DFT results

rev-vdW-DF2 gives the reaction TaCp2* + H* → Ta(Cp)* + CpH* on N-terminated ε-TaN(10-11) (remark: the barrier may be far too high, as the path may not begin at the reactant's lowest pose) a Ta-C distance in the transition state (breaking bond) of 2.46 Å, a C-H distance in the transition state (forming bond) of 1.54 Å, a magnitude of the transition state's imaginary frequency (rigid slab) of 937 cm-1, a net Bader charge on the adsorbate in the transition state of -0.42 e and a zero-point correction to the forward barrier of -0.19 eV.